Simulation summary

## zinc-blende gallium antimonide in F-43m, Sb monovacancy next to a H interstitial (V(Sb)–Hᵢ), charge +2, C3v symmetry
HSE06 at r2SCAN's lattice results
defect bond length d_H-Ga from a single-k-point calculation in the 64-site supercell: 1.591 Å

## zinc-blende gallium arsenide in F-43m, O substitutional on As next to a H interstitial (O(As)–Hᵢ), charge 0, C3v symmetry
RPBE at r2SCAN's lattice results
remark: the cell may be too small
defect bond length d_H-Ga from a single-k-point calculation in the 64-site supercell: 1.547 Å
average distance between the defect O and its 3 neighbouring Ga atoms in a supercell of 64 lattice sites sampled at a single k-point: 2.010 Å